DFT-r2SCAN gives a recoiling W atom in WS2 (2H polytype, bonded to 6 S, 150-atom cell at 0 K, at r2SCAN+rVV10's lattice, kicked along [-1 0.73 0.27 -0.02], 55° from pointing at a bonded neighbour, on a line that passes 0.8 Å from the W atom 3.1 Å ahead, one trajectory after a recoil of 51.4 eV) (remark: not checked against measurements) a potential energy over the perfect crystal's (at the trajectory's highest frame) of 39.12 eV.
RPBE on r2SCAN geometries gives the Sb recoil in AlSb in F-43m (4-fold coordinated by Al, 144 atoms in the cell, 0 K, knock-on direction ≈3° from [100] and 52° from an outward bond vector, Al atom 4.7 Å ahead and 2.0 Å off that line, one run with recoil energy 13.1 eV) (remark: not checked against measurements) a potential energy over the perfect crystal's (at the trajectory's highest frame) of 9.71 eV.
DFT-r2SCAN gives the Mo recoil in MoS2 (2H, bonded to 6 S, 150 atoms at 0 K, r2SCAN+rVV10 lattice, kick [-1 0.73 0.27 -0.02], 55° off bond, 0.8 Å impact parameter with the Mo atom 3.1 Å ahead, one run after a 42.8 eV kick) (remark: not checked against measurements) a potential energy over the perfect crystal's (at the trajectory's highest frame) of 32.65 eV.
r2SCAN molecular dynamics predicts that the O recoil in HfO2 (monoclinic baddeleyite structure with a < b < c and β = 99°, knocked-on atom with 3 bonded Hf neighbours, 192-atom cell, 0 K, initial velocity along [0.28 -0.91 -1], 45° from aiming at a bonded neighbour, path missing the O atom 2.5 Å ahead by 0.3 Å, single trajectory after a 39.1 eV recoil) (remark: the pseudopotentials are a few % off in the closest collision) has a potential energy over the perfect crystal's (at 314.31 fs) of 16.10 eV and a potential energy over the perfect crystal's (at 468.05 fs) of 13.45 eV.
PBEsol on r2SCAN geometries predicts that the O recoil in SiO2 (α-quartz structure, PKA coordinated by 2 Si, 180-atom supercell, T = 0 K, recoil direction ~3° from [10-10] and 28° from the direction to a bonded neighbor, impact parameter 0.8 Å to the Si atom 1.4 Å ahead, single trajectory at a PKA energy of 35.7 eV) (remark: not checked against measurements) has a potential energy over the perfect crystal's (at the trajectory's highest frame) of 23.12 eV.
PBEsol on r2SCAN geometries predicts that the Ga recoil in GaP in F-43m (4-fold coordinated by P, 144 atoms in the cell, 0 K, knock-on direction ≈3° from [100] and 53° from an outward bond vector, P atom 4.2 Å ahead and 1.8 Å off that line, one run with recoil energy 18.8 eV) (remark: not checked against measurements) has a potential energy over the perfect crystal's (at the trajectory's highest frame) of 12.34 eV.